Calculated properties

Compound & Space group & System & Theory & Remark & ¹⁸¹Ta anisotropic hyperfine parameter b (A∥ = a + 2b) [MHz] \\
\hline
ordered Hf0.5Zr0.5O2 & Pc, No. 7 & H-Ta pair (H_{i}–Ta_{Hf}), polar orthorhombic phase, Hf and Zr in alternate (001) planes, charge -1, spin 1/2, about C1 symmetry, nucleus: Ta with 1 H at 1.82 Å and 7 O at 2.01 to 2.75 Å, part of the defect and with the most spin & DD-PBE0 on HSE06 geometries & transition-metal guests' couplings missed their lab check; the orbital term is left out, and may be large; the isotropic part lacks core polarization & 53.1 \\
monoclinic ZrO2 & P21/c & Mg on Zr's site next to Ta on Zr's site, charge -2, spin 1/2, about C1 symmetry, nucleus: Ta with 7 O at 2.00 to 2.25 Å, part of the defect and with the most spin & r²SCAN on HSE06 geometries & transition-metal guests' couplings missed their lab check; the orbital term is left out, and may be large; the isotropic part lacks core polarization; in a test radical the isotropic part was over 25% off the all-electron value & -50.1 \\